1. intermetallic YAl (Cmcm), Y lattice sites left vacant at random, 12% of Y sites, equivalent to 6.2 per 100 total lattice sites, no thermal vibrations, isotropic average: LDA + Kubo-Greenwood on PBEsol geometries (remark: even the perfect host changes shape in PBEsol, so it may not keep this structure; the lattice partly rebuilt itself on relaxing; a cell changed shape, which a film might not allow) residual resistivity 162 μΩ cm, residual resistivity per defect concentration 26 μΩ cm per % of sites